At the r2SCAN level, Ti9Co2Ru18B8 (P4/mbm) shows a magnetic moment per atom of 0.17 μ_B/atom. At the r2SCAN level, MnPdZn2 (I4/mmm) shows a magnetic moment per atom of 0.00 μ_B/atom. At the r2SCAN+U level, MnP4O11 (P2_1/c) shows a magnetic moment per atom of 0.31 μ_B/atom. According to r2SCAN, La7Cu3 intermetallic (P6_3mc) has a magnetic moment per atom of 0.00 μ_B/atom.